Simulation summary

ZnGa$_{2}$SiAs$_{4}$ (110) surface [I-42m], terminated by Ga$_{2}$As$_{2}$ over ZnSiAs$_{2}$, from the bulk band edges by r2SCAN meta-GGA => CBM depth below vacuum 3.86 eV
Ba$_{2}$CePtO$_{6}$ (111) surface [Fm-3m], terminated by a half layer of Pt over BaO$_{3}$, from the bulk band edges by HSE06 hybrid DFT => CBM depth below vacuum 2.19 eV
WMo$_{2}$Se$_{2}$S$_{4}$ (0001) surface [P3m1], terminated by Se over Mo, Se, S and Mo, from the bulk band edges by HSE06 hybrid DFT => CBM depth below vacuum 4.37 eV
YRuO4 [P21/c], (001) surface, ending in O over Y, from the bulk band edges by HSE06 hybrid DFT => CBM depth below vacuum 4.22 eV
Cs(C$_{2}$HO$_{4}$)(C$_{2}$H$_{2}$O$_{4}$)·2H$_{2}$O (-121) surface [P-1], terminated by O over O and H, from the bulk band edges by HSE06 hybrid DFT => CBM depth below vacuum 2.90 eV
SrTaF$_{7}$ (10-1) surface [P2$_{1}$/m], terminated by F over 2 F, from the bulk band edges by HSE06 hybrid DFT => CBM depth below vacuum 3.30 eV
Ca2ZrTiN4 [P2/m], (10-1) surface, ending in N over CaZr, from the bulk band edges by r2SCAN meta-GGA => CBM depth below vacuum 2.56 eV
molybdic oxide (10-1) surface [Pc], terminated by a half layer of O over 2 O and Mo$_{2}$O, from the bulk band edges by HSE06 hybrid DFT => CBM depth below vacuum 6.47 eV [experiment: MoO3 (Pnma): electron affinity 6.4 eV]
gadolinium aluminate perovskite (100) surface [Pnma], terminated by 2 O over Gd, Al$_{2}$O$_{2}$, Gd, 2 O, 2 O, Gd and Al$_{2}$O, from the bulk band edges by r2SCAN meta-GGA => CBM depth below vacuum 2.17 eV
YZnAsO [P4/nmm], (101) surface, ending in As over ZnO, from the bulk band edges by r2SCAN meta-GGA => CBM depth below vacuum 3.25 eV
Ag2PdP2O7 [C2/c], (20-1) surface, ending in half a plane of PdO2 over O, from the bulk band edges by HSE06 hybrid DFT => CBM depth below vacuum 4.94 eV
spinel MnRh$_{2}$O$_{4}$ (100) surface, terminated by a half layer of Mn over 2 O, from the bulk band edges by HSE06 hybrid DFT => CBM depth below vacuum 2.54 eV
anti-K2NiF4-type K$_{4}$OBr$_{2}$ (101) surface, terminated by a half layer of K over Br, from the bulk band edges by HSE06 hybrid DFT => CBM depth below vacuum 0.97 eV
Cu$_{2}$CdGeTeSe$_{3}$ (001) surface [Cm], terminated by a half layer of Cu over 2 Se, from the bulk band edges by r²SCAN+rVV10 => CBM depth below vacuum 4.77 eV
Ba$_{3}$AlAs$_{3}$ (201) surface [Cmce], terminated by Ba over As, Ba, As, Al, Ba, As and Ba, from the bulk band edges by HSE06 hybrid DFT => CBM depth below vacuum 1.89 eV
ordered Sr$_{0.25}$Ca$_{0.75}$Te (221) surface [Cmmm], terminated by Ca$_{2}$Te$_{2}$ over SrCaTe$_{2}$, from the bulk band edges by r²SCAN+rVV10 => CBM depth below vacuum 2.89 eV
ordered Ga$_{0.5}$Al$_{0.5}$P (11-20) surface [R3m], terminated by GaAlP$_{2}$ over GaAlP$_{2}$, from the bulk band edges by r2SCAN meta-GGA => CBM depth below vacuum 3.85 eV
Cs$_{2}$K$_{4}$Fe$_{2}$O$_{5}$ (11-1) surface [C2/m], terminated by Cs over K, from the bulk band edges by r²SCAN+U => CBM depth below vacuum -0.49 eV
LiTaO$_{2}$ (0001) surface [P6$_{3}$/mmc], terminated by a half layer of Li over O, from the bulk band edges by r2SCAN meta-GGA (remark: The ionisation energy lies outside the usual range, so it may be wrong) => CBM depth below vacuum -0.87 eV
ZnInAlTe$_{3}$Se (001) surface [P1], terminated by a half layer of In over Te, from the bulk band edges by HSE06 hybrid DFT => CBM depth below vacuum 3.22 eV
Al$_{2}$SnTe (001) surface [I-42d], terminated by a half layer of Al over SnTe, from the bulk band edges by r²SCAN+rVV10 => CBM depth below vacuum 4.02 eV
Nd$_{7}$S$_{6}$Cl$_{9}$ (010) surface [P2/c], terminated by 2 Cl over 2 Cl and 2 Cl, from the bulk band edges by HSE06 hybrid DFT (remark: 4f levels left out) => CBM depth below vacuum 3.56 eV
manganese(II) ferrocyanide (11-20) surface [P-31m], terminated by N (out of C$_{2}$N) over a half layer of C, 2 N, 2 C (out of C$_{2}$N) and Mn$_{2}$Fe, from the bulk band edges by r2SCAN meta-GGA => CBM depth below vacuum 4.97 eV
Ba$_{2}$MnO$_{3}$ (10-1) surface [C2/c], terminated by BaMn over BaO$_{2}$, from the bulk band edges by HSE06 hybrid DFT => CBM depth below vacuum -0.27 eV
Ba$_{2}$In$_{5}$P$_{5}$ (001) surface [Pnma], terminated by InP over In and P, from the bulk band edges by r²SCAN+rVV10 => CBM depth below vacuum 3.70 eV
half-Heusler ErAuSn (100) surface [F-43m], terminated by a half layer of Au over ErSn, from the bulk band edges by r2SCAN meta-GGA (remark: 4f levels left out) => CBM depth below vacuum 3.77 eV
K$_{2}$HgO$_{2}$ (101) surface [I4/mmm], terminated by K over O, from the bulk band edges by r2SCAN meta-GGA => CBM depth below vacuum 0.94 eV
Sr2NdSbO6 [P21/c], (10-1) surface, ending in O over O and O, from the bulk band edges by r2SCAN meta-GGA (remark: 4f levels left out) => CBM depth below vacuum 1.38 eV
HgCd2O3 [R-3m], (10-14) surface, ending in O over Cd, from the bulk band edges by r2SCAN meta-GGA => CBM depth below vacuum 4.96 eV
SrHo$_{2}$S$_{4}$ (001) surface [Pnma], terminated by S over S and Sr, from the bulk band edges by HSE06 hybrid DFT (remark: 4f levels left out) => CBM depth below vacuum 3.69 eV
yttrium platinum antimonide (311) surface [F-43m], terminated by a half layer of Y over Pt, from the bulk band edges by r2SCAN meta-GGA => CBM depth below vacuum 3.02 eV
Cu2ZnO4 [Fd-3m], (100) surface, ending in half a plane of Zn over 2 O, from the bulk band edges by r2SCAN meta-GGA => CBM depth below vacuum 5.77 eV